DFT results

PBE0-D3(BJ) run on gas-phase reaction MoCp2H2 → MoCp2H + H finished: d_reactant(Mo-H), leaving ligand = 1.675 Å, total WMBO to the leaving ligand = 0.76, relaxed force constant of the breaking bond = 215 N/m, net Bader charge on the leaving group in the reactant = -0.26 e, unrelaxed electronic dissociation energy = 296 kJ/mol